First-principles data

We ran r2SCAN + a Boltzmann size-effect model on the Ni-Sn compound Ni3Sn4 [C2/m, monoclinic] ((011)-oriented single crystal, current in the (011) plane at 90° to [01-1], completely diffuse boundary scattering at the surfaces) (remark: not checked against measurements; its bulk resistivity comes from a calculation that missed its lab check) and found that its square-wire resistivity at 295 K (5 nm wide) is 80.8 μΩ cm, its square-wire resistivity at 295 K (10 nm wide) is 50.9 μΩ cm and its square-wire resistivity at 295 K (20 nm wide) is 35.8 μΩ cm.